{"compound": "Al11O15N", "space_group": "P1", "method": "r2SCAN", "depth of the in-gap state of the self-trapped hole [eV]": 2.61, "STH binding energy [eV]": 1.186}
{"compound": "orthorhombic Y2CdTe", "space_group": "No. 63", "method": "r2SCAN", "remark": "the magnetic order is undecided", "total magnetic moment per atom [μ_B/atom]": 0.05}
{"compound": "Pd2CuGa6", "space_group": "P-3m1", "system": "(0001) surface", "method": "r2SCAN", "WF [eV]": 4.30}
{"compound": "Zr4C3", "space_group": "C2/m", "method": "r2SCAN", "Wulff shape elongation": 1.16, "flatness of the equilibrium crystal habit": 1.41, "surface area fraction of the dominant form on the equilibrium crystal shape [%]": 31, "weighted surface energy of the Wulff shape [J m-2]": 1.90, "nanoparticle formation energy (size 5 nm) [eV per atom]": -0.574, "equilibrium morphology sphericity": 0.88}
{"compound": "orthorhombic RbCu2TaTe4", "space_group": "No. 40", "method": "HSE06", "calculated minimum direct energy gap [eV]": 1.88, "calculated band-gap energy (incl. SOC) [eV]": 1.77}
{"compound": "triclinic Ca7HgGe16O40", "space_group": "No. 1", "method": "HSE06", "calculated band-gap energy (incl. SOC) [eV]": 4.21, "density ρ [g cm⁻³]": 5.17, "energy above the lowest-energy combination of other phases [meV per atom]": 11}
{"compound": "monoclinic Sr6Zn2O", "space_group": "No. 14", "method": "r2SCAN+rVV10", "density ρ [g cm⁻³]": 3.68, "energy above the lowest-energy combination of other phases [meV per atom]": 55, "cohesive energy (E_coh) [eV per atom]": 2.69, "electronic DOS g(EF) [per eV per atom]": 0.26}
{"compound": "BaGdCl5", "space_group": "C2/c", "method": "HSE06", "calculated minimum direct energy gap [eV]": 5.25, "calculated band-gap energy (incl. SOC) [eV]": 5.06}
{"compound": "monoclinic Ba(SCN)2", "space_group": "No. 15", "method": "r2SCAN+rVV10", "ΔHf [eV per atom]": -0.60}
{"compound": "monoclinic Mg2HgTe3", "space_group": "No. 9", "method": "a fit to the RPA's screening (on r2SCAN's bands)", "inverse screening radius [Å⁻¹]": 1.10}
{"compound": "ordered inverse spinel Zn2TiO4", "system": "start: r²SCAN, carriers: electrons", "method": "G₀W₀@r2SCAN", "electron effective mass m* from single-shot GW along the axis of smallest mass [m_0]": 1.60, "me* (G0W0, heaviest direction) [m_0]": 2.37, "assured electron DOS mass mde from one-shot GW [m_0]": 1.93, "G₀W₀ conduction-band complexity factor": 0.9, "assured n-type complexity factor calculated with G0W0": 0.9}
{"compound": "HfFe6Ge4Si2", "space_group": "P6/mmm", "method": "r2SCAN", "shear modulus [GPa]": 97, "Young's modulus (Y) [GPa]": 241}